HSE06 gives substitutional Sn on the Mo site in freestanding 2H-MoSe2 monolayer (remark: such sites, shapes and spins missed their lab check) a nearest-neighbour Sn–Se distance in charge state +1 of 2.66 angstrom, a net atomic charge of Sn from Bader analysis, charge state +1 of 1.34 e, a nearest-neighbour Sn–Se distance in charge state 0 of 2.64 angstrom, a net atomic charge of Sn from Bader analysis, charge state 0 of 1.36 e, a net spin polarization N_↑ − N_↓ in the -1 charge state of 1 Bohr magnetons and a nearest-neighbour Sn–Se distance in charge state -1 of 2.62 angstrom.